crystal, case, theory, remark, enthalpy relative to the P6/mmm structure [meV/atom]
body-centered cubic Ti, at 2 GPa, PBEsol, doubtful: it includes the strain energy of another functional's geometry, 117.7